DFT results

Q: What does r²SCAN+rVV10 give for C8H7CuF3N4O4S [Cc, no. 9]?
A: The number of 3d electrons per copper atom in filled states is 9.2, the mean energy of the filled copper 3d states measured from the valence band edge is -1.84 eV, the number of 2p electrons per carbon atom in filled states is 2.5, the mean energy of the filled carbon 2p states measured from the valence band edge is -6.04 eV, the number of 2p electrons per oxygen atom in filled states is 4.9 and the mean energy of the filled oxygen 2p states measured from the valence band edge is -3.68 eV.

Q: What does r²SCAN+rVV10 give for CsCmTe2 [R-3m, no. 166]?
A: The number of 5p electrons per cesium atom in filled states is 6.0, the mean energy of the filled cesium 5p states measured from the valence band edge is -8.61 eV, the Cm 6d electron count per atom (filled states) is 1.9, the Cm 5f electron count per atom (filled states) is 7.1, the occupied Cm 5f band center relative to the VBM is -3.11 eV and the number of 5s electrons per tellurium atom in filled states is 1.7.

Q: What does r²SCAN+rVV10 give for C21H19N3O4 [P1, no. 1]?
A: The number of 2p electrons per carbon atom in filled states is 2.7, the mean energy of the filled carbon 2p states measured from the valence band edge is -5.04 eV, the number of 1s electrons per hydrogen atom in filled states is 0.7, the mean energy of the filled hydrogen 1s states measured from the valence band edge is -5.82 eV, the number of 2p electrons per oxygen atom in filled states is 4.5 and the mean energy of the filled oxygen 2p states measured from the valence band edge is -3.76 eV.

Q: What does r2SCAN give for Cs2AgLuF6 [Fm-3m, no. 225]?
A: The number of 4f electrons per lutetium atom in filled states is 14, the mean energy of the filled lutetium 4f states measured from the valence band edge is -1.93 eV, the number of 2p electrons per fluorine atom in filled states is 5.7 and the mean energy of the filled fluorine 2p states measured from the valence band edge is -3.56 eV.

Q: What does r2SCAN give for LaNiN [P42/mmc, no. 131]?
A: The number of 5d electrons per lanthanum atom in filled states is 1.8, the normalized first moment of the occupied La 5d projected density of states about E_F is -2.99 eV, the number of 4f electrons per lanthanum atom in filled states is 0.2, the normalized first moment of the occupied La 4f projected density of states about E_F is -2.32 eV, the number of 3d electrons per nickel atom in filled states is 8.7 and the normalized first moment of the occupied Ni 3d projected density of states about E_F is -2.03 eV.

Task: estimate the r²SCAN+rVV10 result for LiC5H3O4N2·H2O [P1, no. 1].
Answer: number of 1s electrons per hydrogen atom in filled states 0.5 and mean energy of the filled hydrogen 1s states measured from the valence band edge -6.70 eV

Q: What does r²SCAN+rVV10 give for Tb(HSeO3)(SeO3)·2H2O [P212121, no. 19]?
A: The number of 2p electrons per oxygen atom in filled states is 4.9 and the mean energy of the filled oxygen 2p states measured from the valence band edge is -2.58 eV.

Task: estimate the r²SCAN+U result for CoFe2PaO6 [Pc, no. 7].
Answer: number of 3d electrons per cobalt atom in filled states 7.2, mean energy of the filled cobalt 3d states measured from the valence band edge -3.65 eV, number of 3d electrons per iron atom in filled states 5.9, mean energy of the filled iron 3d states measured from the valence band edge -5.08 eV, number of 6d electrons per protactinium atom in filled states 1.6 and mean energy of the filled protactinium 6d states measured from the valence band edge -5.13 eV

Q: What does r²SCAN+U give for Ca5Co2Sc2O12 [C2, no. 5]?
A: The number of 3d electrons per cobalt atom in filled states is 6.9, the mean energy of the filled cobalt 3d states measured from the valence band edge is -3.40 eV, the number of 3d electrons per scandium atom in filled states is 1.3, the mean energy of the filled scandium 3d states measured from the valence band edge is -2.33 eV, the number of 2p electrons per oxygen atom in filled states is 5.1 and the mean energy of the filled oxygen 2p states measured from the valence band edge is -1.93 eV.

Task: estimate the r²SCAN+rVV10 result for SrGdCuTe2Se [Cmcm, no. 63].
Answer: number of 5d electrons per gadolinium atom in filled states 2.0, number of 4f electrons per gadolinium atom in filled states 7.1, mean energy of the filled gadolinium 4f states measured from the valence band edge -5.30 eV, number of 3d electrons per copper atom in filled states 9.8, mean energy of the filled copper 3d states measured from the valence band edge -2.09 eV and number of 5s electrons per tellurium atom in filled states 1.8

Task: estimate the r²SCAN+rVV10 result for Mg7InBi6 [R3, no. 146].
Answer: number of 5s electrons per indium atom in filled states 1.2, normalized first moment of the occupied In 5s projected density of states about E_F -5.25 eV, number of 5p electrons per indium atom in filled states 1.7, number of 6s electrons per bismuth atom in filled states 1.8, normalized first moment of the occupied Bi 6s projected density of states about E_F -10.50 eV and number of 6p electrons per bismuth atom in filled states 4.4

Task: estimate the r2SCAN result for La5Co2B6 [R-3m].
Answer: number of 2p electrons per boron atom in filled states 2.4 and normalized first moment of the occupied B 2p projected density of states about E_F -4.49 eV

Q: What does r2SCAN give for BaAgGaGe2 [I-4m2, no. 119]?
A: The number of 5p electrons per barium atom in filled states is 6.0, the normalized first moment of the occupied Ba 5p projected density of states about E_F is -13.86 eV, the number of 4d electrons per silver atom in filled states is 9.8, the normalized first moment of the occupied Ag 4d projected density of states about E_F is -5.18 eV, the number of 4s electrons per gallium atom in filled states is 1.3 and the normalized first moment of the occupied Ga 4s projected density of states about E_F is -6.33 eV.

Q: What does r²SCAN+U give for Rb6PuI8 [R-3, no. 148]?
A: The number of 4p electrons per rubidium atom in filled states is 6.0, the mean energy of the filled rubidium 4p states measured from the valence band edge is -12.96 eV, the number of 6d electrons per plutonium atom in filled states is 1.5, the number of 5f electrons per plutonium atom in filled states is 6.0, the mean energy of the filled plutonium 5f states measured from the valence band edge is -0.33 eV and the number of 5p electrons per iodine atom in filled states is 5.6.

Task: estimate the r²SCAN+rVV10 result for C4H7GaO8 [Ibam, no. 72].
Answer: number of 2p electrons per carbon atom in filled states 2.2, mean energy of the filled carbon 2p states measured from the valence band edge -5.64 eV, number of 2p electrons per oxygen atom in filled states 4.8 and mean energy of the filled oxygen 2p states measured from the valence band edge -3.21 eV

Q: What does r²SCAN+rVV10 give for C11H19NO4 [P1, no. 1]?
A: The number of 2p electrons per carbon atom in filled states is 2.7, the mean energy of the filled carbon 2p states measured from the valence band edge is -4.50 eV, the number of 1s electrons per hydrogen atom in filled states is 0.7, the mean energy of the filled hydrogen 1s states measured from the valence band edge is -4.63 eV, the number of 2p electrons per oxygen atom in filled states is 4.6 and the mean energy of the filled oxygen 2p states measured from the valence band edge is -3.61 eV.

Task: estimate the r2SCAN result for Hf2Ni2Ag [P4/mbm].
Answer: number of 5d electrons per hafnium atom in filled states 3.2, normalized first moment of the occupied Hf 5d projected density of states about E_F -2.56 eV, number of 3d electrons per nickel atom in filled states 8.8, normalized first moment of the occupied Ni 3d projected density of states about E_F -2.38 eV, number of 4d electrons per silver atom in filled states 9.7 and normalized first moment of the occupied Ag 4d projected density of states about E_F -5.35 eV

Task: estimate the r2SCAN result for NiIrPt [P4/nmm, no. 129].
Answer: number of 3d electrons per nickel atom in filled states 8.7, normalized first moment of the occupied Ni 3d projected density of states about E_F -2.08 eV, number of 5d electrons per iridium atom in filled states 7.9, normalized first moment of the occupied Ir 5d projected density of states about E_F -3.71 eV, number of 5d electrons per platinum atom in filled states 9.0 and normalized first moment of the occupied Pt 5d projected density of states about E_F -3.44 eV

Task: estimate the r²SCAN+U result for Rb4BaMn3F12 [Im-3m, no. 229].
Answer: number of 2p electrons per fluorine atom in filled states 5.8 and mean energy of the filled fluorine 2p states measured from the valence band edge -4.15 eV

Q: What does r²SCAN+U give for PbGa2UI8 [P2/m, no. 10]?
A: The number of 6s electrons per lead atom in filled states is 2.0, the mean energy of the filled lead 6s states measured from the valence band edge is -7.57 eV, the number of 6p electrons per lead atom in filled states is 1.6, the number of 4s electrons per gallium atom in filled states is 1.9, the mean energy of the filled gallium 4s states measured from the valence band edge is -3.50 eV and the number of 4p electrons per gallium atom in filled states is 1.1.

Q: What does r2SCAN give for AcCoC2 [Amm2, no. 38]?
A: The number of 6d electrons per actinium atom in filled states is 2.0, the normalized first moment of the occupied Ac 6d projected density of states about E_F is -3.96 eV, the number of 5f electrons per actinium atom in filled states is 0.5, the normalized first moment of the occupied Ac 5f projected density of states about E_F is -3.13 eV, the number of 3d electrons per cobalt atom in filled states is 7.8 and the normalized first moment of the occupied Co 3d projected density of states about E_F is -1.58 eV.

Q: What does r²SCAN+rVV10 give for Rb2Ni3Te4 [Fmmm, no. 69]?
A: The number of 5p electrons per tellurium atom in filled states is 4.6 and the mean energy of the filled tellurium 5p states measured from the valence band edge is -3.37 eV.

Q: What does r2SCAN give for YbGa2 [P6/mmm, no. 191]?
A: The number of 4p electrons per gallium atom in filled states is 2.1 and the normalized first moment of the occupied Ga 4p projected density of states about E_F is -2.95 eV.

Q: What does r²SCAN+rVV10 give for CsMnBi [P4/nmm]?
A: The number of 6p electrons per bismuth atom in filled states is 4.5 and the mean energy of the filled bismuth 6p states measured from the valence band edge is -1.74 eV.